Computed values

Formula  Symmetry  Theory  Mean interatomic distance between sodium and its 4 nearest neighbouring atoms [angstrom]
triclinic NaLi5Cl3Br3  P1  DFT-HSE06  2.725
Na3H3I2ClBr3  Cm  DFT-PBEsol  3.012